First-principles data

rev-vdW-DF2 gives the band of the N-C stretch of CH2 bonded to C and N (mixed with the N-C stretch of CH3 bonded to N; the higher in wavenumber of 2 such; 2 modes per cell) at the reacting site after the step O-H* + Hf(NEtMe)4 → O-Hf(NEtMe)3* + HNEtMe on Si(100)-2×1 saturated with one OH and one H per dimer (OH groups aligned on one side of the row) (1.2 nm² supercell) (remark: not checked against measurements; the product may have lower forms) an infrared intensity (per cell, field normal to the surface) of 31 km/mol.
r2SCAN+rVV10 predicts that the band of the torsion of OH bonded to Hf (mixed with the antisymmetric Zr-Cl stretch of Cl bonded to Zr; one mode per cell) at the reacting site after the step Hf-O-H* + ZrCl4 → Hf-O-ZrCl3* + HCl (earlier: HfCl4 binds at O-H and loses Cl as HCl, then H2O replaces the grafted group's Cl with OH, releasing HCl (three times)) on α-cristobalite SiO2(101) with 4.9 single silanols per nm² (1.6 nm² cell) (remark: not checked against measurements; the product may have lower forms; less sure, as it couples to atoms that were held) has an infrared intensity (per cell, field normal to the surface) of 11 km/mol.